Simulation summary

When a dilute O_C center in monoclinic Nb6C5 is calculated with DFT (r2SCAN) (remark: with a chemical potential of -1.19 eV for the replaced atom), the heat of solution from its element is -3.14 eV.
We ran DFT (r2SCAN) on a dilute Sc dopant in Au (remark: it replaces Au) and found that its heat of solution from its element is -2.55 eV, its heat of solution at saturation is 0.37 eV, its change of volume is 1.8 Å³ per solute atom and its strongest binding with a neighbouring vacancy is -0.10 eV.
When a dilute Nb dopant in Heusler GaPd2Sc is calculated with DFT (r2SCAN) (remark: it replaces Sc; with a chemical potential of -1.38 eV for the replaced atom), the heat of solution from its element is 0.51 eV.
We ran DFT (r2SCAN) on a dilute Si dopant in alpha-Ta2C (remark: it replaces C; with a chemical potential of -2.09 eV for the replaced atom) and found that its heat of solution from its element is 2.05 eV.
When a dilute Te solute in alpha-MoSi2 (space group I4/mmm) is calculated with DFT (r2SCAN) (remark: it replaces Si; with a chemical potential of -0.55 eV for the replaced atom), the heat of solution from its element is 2.74 eV.
We ran DFT (r2SCAN) on a dilute Te dopant in Hf4ScN5 (space group I4/m) (remark: it replaces N; with a chemical potential of -3.46 eV for the replaced atom) and found that its heat of solution from its element is 6.04 eV.
We ran DFT (r2SCAN) on a dilute Sc solute in BaAg2Sn2 (space group I4/mmm) (remark: it replaces Ag; with a chemical potential of -0.04 eV for the replaced atom) and found that its heat of solution from its element is -0.54 eV.
We ran DFT (r2SCAN) on a dilute Nb dopant in Fe3W3N (space group Fd-3m) (remark: it replaces W; with a chemical potential of 0.0 eV for the replaced atom) and found that its heat of solution from its element is -0.99 eV.